Simulation summary

the reaction dmap* → CH3N(CH3)CH2C(CH3)O* + H* on Al/Ni-terminated NiAl(110), dmap: 1-dimethylamino-2-propoxide; optB88-vdW//rev-vdW-DF2 (remark: the same calculation in rev-vdW-DF2 missed its lab check); E_TS − E_IS, with the adsorbed reactant as initial state 1.30 eV
(101) surface of α-cristobalite SiO2 with a single-silanol density of 4.9 nm⁻², Hf atom (in Cl3H2HfO2Y; bonded to O and 3 Cl) of the adsorbed product of the step Y-O-H* + HfCl4 → Y-O-HfCl3* + HCl (earlier: YCp3 binds at O-H and loses Cp as CpH, then H2O replaces the grafted group's Cp with OH, releasing CpH (twice)), surface coverage 0.61 nm⁻²; HSE06 ΔSCF on r²SCAN+rVV10 geometries (remark: its lab check passed, but had no case like this; one OH had gained or lost an atom beforehand, which the equation doesn't show; its calibration, in a metal, may not carry over; the product may have lower forms; less sure for a transition metal in a compound); binding energy E_b of the hafnium 4f7/2 level with respect to the vacuum level of the surface without adsorbates (calibrated to one measured line) 22.87 eV
the aqueous cleavage of the Si-O bond of SiF3-OSiH3 (a cluster model of SiO2) by water (helped by F⁻), 3 further explicit waters, etchant at 1 mol/L, associative path; ωB97M-V/SMD//B3LYP-D4 (remark: this method missed its lab check; the change with temperature is unreliable); Gibbs free energy barrier at 80 °C (largest rise from the reactants or any preceding minimum) 59.8 kJ/mol; log10 of the pseudo-first-order Eyring rate constant per bond in s⁻¹ at 80 °C and 1 mol/L etchant 4.0
amorphous In-Ga-Zn oxide (In:Ga:Zn = 5:1:3), O atom (bonded to 2 In, 1 Ga and 1 Zn; 3.09 Å from the defect) at an O vacancy (charge 0; the missing O was bonded to 3 In and 1 Ga; nearest metals In at 2.0 Å, In at 2.1 Å, In at 2.3 Å, Ga at 2.6 Å and In at 3.5 Å); r²SCAN (remark: such values missed their lab check; a learned potential made the glass; it may ionize in a larger cell); oxygen-17 quadrupolar coupling C_Q 2.03 MHz; EFG asymmetry parameter η 0.51
H2O2/O-terminated TiN(111), O filling the next N layer, one in three O bearing H, adsorbed as the whole molecule, 1.08 per square nanometre; r²SCAN+rVV10 (remark: an idealized termination; at best metastable, as a reacted form is lower in r2SCAN+rVV10); total Bader charge summed over the adsorbate atoms, net of nuclear charge -0.02 e; change in work function on adsorption (ΔΦ) 1.01 eV
substrate-free ZrO2 film with a thickness of 8 cation layers, cut parallel to the (101) plane of the polar Pca21 crystal, polar axis: c, cell: 1x2 (74 Å²), positive face: F⁻ added, negative face: F replaces O, 1 of each per cell; one-shot HSE06 on r²SCAN+rVV10 orbitals and geometries (remark: not checked against measurements; the k-mesh can miss a band edge); ionization energy (IE) of the surface toward which the polarization points 7.64 eV; E_vac − E_VBM at the negative polar surface 7.76 eV; electron affinity of the positive polar surface 2.72 eV; E_ea (negatively polarised face) 2.83 eV; calculated electronic band gap (counting any surface states) 4.92 eV
TiO2 (rutile), (111)-oriented film, in-plane lattice constants fixed to those of IrO2, space group Cm (No. 8); LDA (remark: not checked against measurements; its symmetry isn't settled); calculated electronic band gap 1.87 eV
baddeleyite-type hafnia, pair made of an O interstitial and a Ti atom occupying a Hf lattice site (O_i–Ti_Hf), charge -2, on the O site with 3 Hf at 2.04 to 2.14 Å, atom: Ti with 7 O at 1.88 to 2.41 Å, part of the defect; r²SCAN; ground-state q_Bader(Ti) 2.30 e